{"compound": "trigonal Pb3SSe2", "space_group": "P-3m1", "system": "(11-20)-oriented surface, slab thickness = 4.3 Å", "method": "PBEsol", "ionization potential [eV]": 4.75}
{"compound": "HfZrGe2O8", "space_group": "C2", "system": "Al substituting for Ge (site 1 of 2), 1 in 4", "method": "r2SCAN", "a [Å]": 6.883, "b-axis length [Å]": 10.50, "lattice parameter c [Å]": 4.866, "average distance from the dopant site to its 4 nearest neighbors [Å]": 1.795, "relative change in volume per atom [%]": -0.166}
{"compound": "hexagonal Pt2Sn3", "space_group": "P63/mmc", "system": "(0001)-oriented surface, slab thickness = 13.0 Å", "method": "PW91", "density of states within about 0.2 eV of the Fermi energy [states/eV per atom]": 0.424}
{"compound": "HfTi2N3", "space_group": "I4/mmm", "system": "(110) surface, 6.5 Å film", "method": "PBE", "work function Φ [eV]": 2.58}
{"compound": "S2Sn", "system": "neutral tin on the sulfur site (Sn_S) in a sheet, 36-atom simulation cell", "method": "HSE06", "remark": "doubtful", "electron affinity [eV]": 4.74}
{"compound": "rhombohedral C2Ge3Si3Sn2", "space_group": "R3m", "system": "(11-20)-oriented surface, slab thickness = 5.6 Å", "method": "r2SCAN", "surface energy per unit area [J/m2]": 0.67}
{"compound": "CuO", "space_group": "P42/mmc", "system": "(101) surface, 5.1 Å film", "method": "PBE", "density of states within about 0.2 eV of the Fermi energy [states/eV per atom]": 0.674}
{"compound": "orthorhombic BaO6Ta2", "space_group": "Pbam", "system": "(100)-oriented surface, slab thickness = 12.2 Å", "method": "HSE06@PBE", "calculated band gap [eV]": 4.56, "measured": "bulk BaO6Ta2 (orthorhombic): band gap = 4.1 eV"}
{"compound": "rhombohedral Al6Ni", "space_group": "R-3m", "method": "LDA", "density of states within about 0.2 eV of the Fermi energy [states/eV per atom]": 0.389}
{"compound": "KTiPBr", "space_group": "R3m", "system": "(11-20) surface, 7.5 Å film", "method": "PBEsol", "remark": "doubtful: the cells may differ in a second way, such as a distortion that only some of them made, so their differences needn't come from the stated change", "total magnetic moment per atom [Bohr magnetons per atom]": 0.00}
{"compound": "tetragonal AlB2GaP4", "space_group": "P-42m", "method": "PBEsol", "remark": "doubtful", "average high-frequency dielectric constant": 11.00}
{"compound": "LiH2N", "space_group": "C2", "system": "S substituting for N, 1 in 8", "method": "PBEsol", "a [Å]": 6.997, "b-axis length [Å]": 10.41, "lattice parameter c [Å]": 5.050, "average distance from the dopant site to its 2 nearest neighbors [Å]": 1.712, "relative change in volume per atom [%]": 7.985}
{"compound": "monoclinic CoNiPt", "space_group": "P2/m", "system": "(001)-oriented surface, slab thickness = 19.2 Å", "method": "PBE", "average nearest-neighbor distance ⟨dNN⟩ [Å]": 2.539, "separation of the film's two opposite outermost atomic planes [Å]": 16.98, "shortest interatomic distance d_min [Å]": 2.510}
{"compound": "alpha-W", "system": "neutral tungsten interstitial (W_i), 32-atom cell, μi = μi(pure element)", "method": "rSCAN", "remark": "doubtful: it includes the strain energy of another functional's geometry", "E_f [eV]": 12.65}
{"compound": "orthorhombic GeO4Sn", "space_group": "Cmmm", "system": "(100)-oriented surface, slab thickness = 9.7 Å", "method": "HSE06@PBE", "ionization potential [eV]": 9.11}
{"compound": "TaCoSb", "space_group": "F-43m", "system": "(110) surface, 6.3 Å film", "method": "PET-OMat-S (machine-learned potential)", "surface energy per unit area [J/m2]": 1.06}
{"compound": "rhombohedral C3Hf3NTi", "space_group": "R3m", "system": "neutral carbon-site vacancy (V_C) (site 2 of 3), 32-atom simulation cell", "method": "PBE", "average outward movement of the atoms coordinating the defect site [Å]": 0.084, "maximum atomic displacement in the host lattice [Å]": 0.111}
{"compound": "Sb2SeTe2", "system": "phosphorus-on-selenium substitution (P_Se) in a sheet, substituted fraction x = 1/7", "method": "MS2", "remark": "doubtful", "work function Φ [eV]": 5.04}
{"compound": "Ba3Ti2O7", "space_group": "Fmm2", "system": "N substituting for O (site 3 of 3), 1 in 14", "method": "PBEsol", "net spin magnetic moment per cell [Bohr magnetons]": 1, "largest local spin magnetic moment μ_spin [Bohr magnetons]": 0.606}
{"compound": "NiCuAl3", "space_group": "P-3m1", "method": "r2SCAN", "V/N [Å^3/atom]": 14.0}
{"compound": "monoclinic HfSi8Ti2Zr", "space_group": "Cm", "method": "PBE", "remark": "doubtful: it includes the strain energy of another functional's geometry", "excess enthalpy over a mechanical mixture of Amm2 ZrTiSi4 and Amm2 HfTiSi4 [meV per atom]": -0.011}
{"compound": "HfS2", "system": "neutral hafnium-site vacancy (V_Hf) in a sheet, 36-atom simulation cell", "method": "PBE", "remark": "doubtful: the moment doesn't fit the electron count, so bands are partly filled on this k-mesh", "net spin magnetic moment per cell [Bohr magnetons]": 3, "largest local spin magnetic moment μ_spin [Bohr magnetons]": 0.495}
{"compound": "rhombohedral Cd2HgS5Zn2", "space_group": "R3m", "system": "bismuth-on-sulfur substitution (Bi_S) (next to 4 Zn), Bi doping level: 6.67%", "method": "r²SCAN0", "calculated largest gap near EF [eV]": 1.555, "calculated electronic gap between occupied and empty levels [eV]": 1.555, "net spin magnetic moment per cell [Bohr magnetons]": 1, "largest local spin magnetic moment μ_spin [Bohr magnetons]": 0.318}
{"compound": "trigonal Al3Ga3N5P", "space_group": "P3m1", "system": "zinc-on-aluminum substitution (Zn_Al) (site 2 of 3), substituted fraction x = 1/9", "method": "r2SCAN", "density of states within about 0.4 eV of the Fermi energy [states/eV per atom]": 0.033}
{"compound": "GaSSbSe2", "system": "ultrathin sheet", "method": "HSE06@PBE", "calculated band gap [eV]": 1.07}
{"compound": "VCo3", "space_group": "I4/mmm", "system": "(100) surface, 5.2 Å film", "method": "rev-vdW-DF2", "remark": "doubtful", "density of states within about 0.2 eV of the Fermi energy [states/eV per atom]": 1.586, "spin polarisation in the vicinity of the Fermi level [%]": -38.48, "largest local spin magnetic moment μ_spin [Bohr magnetons]": 1.476}
{"compound": "tetragonal GeN8Si5", "space_group": "I-4", "system": "aluminum-on-silicon substitution (Al_Si) (site 2 of 2), substituted fraction x = 1/10", "method": "PBE", "net spin magnetic moment per cell [Bohr magnetons]": 1, "largest local spin magnetic moment μ_spin [Bohr magnetons]": 0.034}
{"compound": "InS", "space_group": "P-6m2", "system": "sheet, 2 layers", "method": "MACE-MPA-0+D3(BJ) (machine-learned potential)", "cleavage energy Ecl [J/m2]": 0.31}
{"compound": "rutile SnO2", "space_group": "P42/mnm", "method": "PBEsol+D3", "remark": "doubtful: it includes the strain energy of another functional's geometry", "E_form [eV atom⁻¹]": -1.83, "measured": "formation enthalpy = -138.8 kcal/mol (rutile)"}
{"compound": "rhombohedral BaFNSr", "space_group": "R3m", "method": "SevenNet-l3i5 (machine-learned potential)", "E_form [eV atom⁻¹]": -1.83}
{"compound": "ε-GaTe", "space_group": "P-6m2", "method": "optB86b-vdW", "calculated band gap [eV]": 0.42, "measured": "GaTe (C2/m): band gap = 1.66 eV (298 K)"}
{"compound": "trigonal GaInSeTe", "space_group": "P3m1", "system": "arsenic-on-tellurium substitution (As_Te) (next to 3 Ga), substituted fraction x = 1/8", "method": "PBE+D3(BJ)", "remark": "doubtful: the moment doesn't fit the electron count, so bands are partly filled on this k-mesh", "net spin magnetic moment per cell [Bohr magnetons]": 0.866, "largest local spin magnetic moment μ_spin [Bohr magnetons]": 0.060}